{"compound": "ZrAu₂", "space_group": "I4/mmm", "system": "(100) facet, film 5.3 angstroms in thickness", "method": "r²SCAN", "surface formation energy [J m-2]": 1.83}